Computed values

* AlGa$_2$In$_2$N$_5$ in C222$_1$, no. 20, uniaxially strained by -0.5% along [010]: AM05 (remark: doubtful) hole mass (harmonic mean over directions) 0.283 m_e
* AlInO$_3$ in Cm, no. 8: PW91 (remark: doubtful) hole mass (harmonic mean over directions) 2.731 m_e
* In2Al3BN6 in Cm: PBEsol (remark: doubtful) hole mass (harmonic mean over directions) 0.657 m_e
* SnGeBi$_4$Te$_8$, nanosheet, in-plane strain: +1.2%, biaxial: PBEsol (remark: doubtful) hole mass (harmonic mean over directions) 0.569 m_e
* cubic perovskite AlYO$_3$, under an applied pressure of 2.5 GPa: r2SCAN hole mass (harmonic mean over directions) 0.752 m_e
* Zr$_2$HfO$_6$ in P$\bar{3}$m1, no. 164: PBEsol hole mass (harmonic mean over directions) 0.706 m_e
* TiHfSr$_2$O$_6$ in Amm2, no. 38, uniaxially strained by -1.5% along [010]: PBEsol (remark: doubtful) hole mass (harmonic mean over directions) 1.465 m_e
* GeSi3O8 in Fmm2: r2SCAN (remark: doubtful) hole mass (harmonic mean over directions) 1.642 m_e
* CrF3 in R-3c: PBE hole mass (harmonic mean over directions) 3.433 m_e, largest spin moment on one atom 2.828 μB; vs observed: ordered moment 3 μB (for Cr, 4.2 K)
* SnKI$_2$Br in Amm2, no. 38: PBEsol hole mass (harmonic mean over directions) 0.063 m_e
* YF$_3$ in Pm$\bar{3}$m, no. 221: PBEsol (remark: doubtful) hole mass (harmonic mean over directions) 4.249 m_e
* SnBaNCl in R3m, no. 160: PBEsol hole mass (harmonic mean over directions) 0.720 m_e
* BiCuK$_2$Br$_6$ in Fm$\bar{3}$m, no. 225, under an applied pressure of 2 GPa: RPBE hole mass (harmonic mean over directions) 0.391 m_e
* PdCa$_4$O$_6$ in R$\bar{3}$c, no. 167, (0001) plane strained biaxially by -1.2%: LAK hole mass (harmonic mean over directions) 2.061 m_e, energy relative to the unstrained cell 2.276 meV/atom, mean in-plane stress, positive in tension -2.580 GPa
* WSnO$_5$ in Pmn2$_1$, no. 31: PBE hole mass (harmonic mean over directions) 2.445 m_e
* Ge9Si in I-4m2: r²SCAN+rVV10 hole mass (harmonic mean over directions) 0.080 m_e
* 4H-SiC in P63mc, +0.8% biaxial strain in the (11-20) plane: PBE+rVV10L hole mass (harmonic mean over directions) 0.689 m_e; vs observed: unstrained SiC (4H, P63mc): hole mass 1 m_e (300 K)
* calcite-type LuBO$_3$, (0001) plane strained biaxially by +1%: PBEsol hole mass (harmonic mean over directions) 1.275 m_e, energy relative to the unstrained cell 1.780 meV/atom, mean in-plane stress, positive in tension 2.752 GPa
* VAgO$_3$ in Fd$\bar{3}$m, no. 227: PW91 hole mass (harmonic mean over directions) 0.749 m_e
* SnBaN$_2$C$_2$S$_2$Cl$_2$ in Pm, no. 6, (001) plane strained biaxially by +1.6%: PBE (remark: doubtful) hole mass (harmonic mean over directions) 1.047 m_e
* HfPI in P3m1, no. 156: vdW-DF2 hole mass (harmonic mean over directions) 1.095 m_e, shear modulus (Hill average) 15.11 GPa, Young's modulus (Hill average) 38.21 GPa, elastic constant C11 89.91 GPa, elastic constant C12 23.57 GPa
* AlBNP in P3m1, no. 156, (0001) in-plane biaxial strain of -3%, no out-of-plane cell relaxation: PBE hole mass (harmonic mean over directions) 0.393 m_e, energy relative to the unstrained cell 31.29 meV/atom, mean in-plane stress, positive in tension -15.12 GPa
* ZnLa$_4$CaSe$_8$ in I$\bar{4}$, no. 82: PBE (remark: doubtful) hole mass (harmonic mean over directions) 0.402 m_e
* Hf$_2$PbBaO$_6$ in P4/mmm, no. 123: PBEsol (remark: doubtful) hole mass (harmonic mean over directions) 1.565 m_e